According to HISS, monoclinic Au8Mn3Cu (C2/m) has a computed bandgap of 0.00 eV.

At the HSE06 level, tetragonal W4Rh (I4/m) shows a computed bandgap of 0.00 eV.

According to r²SCAN0, triclinic Na2AsPS4 (P1) (uniaxial [001] strain of -1%) has a computed bandgap of 3.15 eV.

At the LDA level, cubic MgO (Pm-3m) shows a computed bandgap of 2.69 eV. When MgO (Fm-3m) is measured, the band gap is 8.0 eV (probably optical gap).

According to HSEsol, tetragonal TaCu2 (I4/mmm) has a computed bandgap of 0.00 eV.

At the B3PW91 level, MgLa2TiO6 (C2/m) shows a computed bandgap of 5.26 eV.

According to HSE12, tetragonal Mo2Ru (P4/mmm) has a computed bandgap of 0.00 eV.

At the PBEsol level, trigonal In5AlP4Sb2 (P3m1) (uniaxial [1-100] strain of +0.75%) shows a computed bandgap of 0.00 eV.

At the HSE06 level, SrCaPb2TeS3 (Pm) shows a computed bandgap of 2.24 eV.

According to evGW0@PBEsol, tetragonal Cd2SSe (I-42d) has a computed bandgap of 1.45 eV.

At the PBEsol+SOC level, VZr2Se3S3 (P1) shows a computed bandgap of 0.00 eV.

According to r²SCAN-L, CdMgS2 (Pmn21) (+2.4% uniaxial strain along [001]) has a computed bandgap of 2.18 eV.